Computed values

crystal & space group & functional & bulk modulus [GPa] \\
\hline
Ruddlesden-Popper Ba$_{2}$SnO$_{4}$ & I4/mmm, No. 139 & DFT-r2SCAN & 110 \\
brannerite-type MgV$_{2}$O$_{6}$ & - & r2SCAN+U+rVV10 & 96 \\